Formula & Space group & Method & Result & observed \\
\hline
Mn$_3$Li$_2$Cl$_2$F$_8$ & Cm & DFT-r2SCAN & net magnetic moment μ 0.00 μ_B/atom & - \\
LiPF6 & P-31c & DFT-r2SCAN & mass density 3.10 g/cm3; energy relative to the most stable decomposition products 10 meV atom⁻¹; atomization energy per atom 4.23 eV atom⁻¹ & LiPF6 (R-3): density 2.84 g/cm³ \\